First-principles data

clean (0001) surface of ruthenium, reaction iPrOH → C3H7O* + H* (by C-H scission; iPrOH = isopropanol), 1.01 nm² supercell / RPBE//r²SCAN+rVV10 (remark: not checked against measurements) / energy change from isolated reactants to adsorbed products, surface annealed 0.17 eV